Simulation summary

MAX-phase V₂CGe was studied in revTPSS, where its density of states within about 0.2 eV of the Fermi level equals 0.635 states/eV per atom.
Within TM, Al3Ru2 (space group P-3m1) (on the lattice of Al3Ni2) is found to have a density of states within about 0.2 eV of the Fermi level of 0.261 states/eV per atom.
AlBAsSb (space group Pmm2) (+1.5% uniaxial strain along [001]) was studied in HSE06, where its density of states within about 0.2 eV of the Fermi level equals 0.012 states/eV per atom.
SrCaAg2 (space group Fm-3m) was studied in r2SCAN+SOC, where its density of states within about 0.2 eV of the Fermi level equals 0.749 states/eV per atom and its mean Fermi velocity equals 5.881 10⁵ m/s.
Within v2-sregTM, Hf₂TaNbC₄ (space group Cmmm) is found to have a density of states within about 0.2 eV of the Fermi level of 0.282 states/eV per atom.
MgAgZn2Se4 (space group I-42m) was studied in WC (remark: doubtful: the average over energy may be far from the value at the Fermi level itself, and can even change the other way), where its density of states within about 0.2 eV of the Fermi level equals 0.569 states/eV per atom.
Ta4GaC2As (space group P-6m2) (on the lattice of Ta4SnC2As) was studied in HSE06, where its density of states within about 0.2 eV of the Fermi level equals 0.263 states/eV per atom.
Within mBEEF, VWRhPt (space group Pmmm) is found to have a density of states within about 0.2 eV of the Fermi level of 0.495 states/eV per atom and a mean Fermi velocity of 6.200 10⁵ m/s.